Computed values

Within transition-state theory on optB88-vdW//r²SCAN+rVV10 (no better than guessing on published processes), the initial uptake of bis(ethylbenzene)molybdenum after the inhibitor aniline (100 Pa; a layer with a one-molecule gap in each cell wherever it stays) on bare TiN(100) versus amorphous Al2O3 with 7.2 OH per nm² (precursor at 10 Pa) (remark: r2SCAN+rVV10 missed its lab check on sticking probabilities; first steps on ideal surfaces, not a film's selectivity; one patch of a glass that a learned potential made; the limits are for a further step that takes 1 s or no time; the slab has a lower form; this approach missed its lab check on selectivity; uptake on TiN(100) is rough) is found to have a lower end of the estimated range of log10 of the TiN(100) versus Al2O3 uptake-rate ratio at 150 °C of -12.9 and an upper limit of the base-10 logarithm of the uptake rate on TiN(100) relative to Al2O3 at 150 °C of -5.9.